Computed values

With PBE, we obtain for a neutral Ge vacancy (site 2 of 7) in Ge7Si3 [P1] (30-atom cell) a mean outward shift of the defect site's first shell of neighbours of -0.336 Å and a largest shift of a host atom of 0.352 Å.
With PBEsol, we obtain for Sb₂Ga₂YN₅ [I4̄m2] (remark: doubtful) a formation energy of -0.04 eV per atom.
With LDA, we obtain for a nanosheet of Sb₂STe₂ [R3m] (2-layer-thick film) (remark: doubtful) an electron affinity of 5.64 eV.
Calculations on Se substituting for Cl in a sheet of ZrNCl (1 in 8) with MACE-MPA-0 (machine-learned potential) yield a substitution energy of 2.24 eV.